Computed values

| Crystal | System | Theory | Remark | Energy barrier with respect to the adsorbed state [eV] | Saddle-point energy relative to the isolated reactants [eV] |
|---|---|---|---|---|---|
| clean Mo(110) surface | reaction RuCpEt(CO)2 → Ru(C5H5)Et(CO)* + CO* (RuCpEt(CO)2 = dicarbonyl(cyclopentadienyl)(ethyl)ruthenium), 1.12 nm² supercell | rev-vdW-DF2//r²SCAN+rVV10 | r2SCAN+rVV10 missed its lab check on barriers | 0.15 | -3.71 |